We ran transition-state theory on r²SCAN+rVV10 on (2,4-dimethylpentadienyl)(ethylcyclopentadienyl)ruthenium adsorbed on a full inhibitor layer of butylphosphonic acid (bound by BuPO3H2 + OH* → PC4H10O3* + H2O; 0.7 per nm²) on methylated a-SiO2 representing SiOCH, with surface densities of 2.8 nm⁻² for Si-CH3 and 1.4 nm⁻² for OH (1.45 nm² cell, gas at 10 Pa) (remark: not checked against measurements; one patch of a glass that a learned potential made; the slab may have a lower form; with estimated vibrations) and found that its base-10 logarithm of the equilibrium fractional coverage of the intact adsorbate at 250 °C, without reactions is -7.6.
We ran HSE06 (relaxed in HSE06) + transition-state theory with r²SCAN prefactors on interstitial H in amorphous In-Ga-O with an In/Ga atomic ratio of 3/1 (180-atom sample no. 7) (remark: a learned potential made the glass; the activation energy is too high, to judge by measurements) and found that its log D (base 10, D in cm²/s) for the +1 charge state at 100 °C is -17.0, its log D (base 10, D in cm²/s) for the +1 charge state at 200 °C is -13.6, its log D (base 10, D in cm²/s) for the +1 charge state at 300 °C is -11.4 and its log D (base 10, D in cm²/s) for the +1 charge state at 400 °C is -9.8.